Formula  Space group  Method  Density of states within about 0.2 eV of the Fermi level [states/eV per atom]
Sr₂NbSnO₆  No. 87  DFT (r2SCAN)  0.171
Ta₂WPtSi₄  No. 6  LDA (VWN)  0.592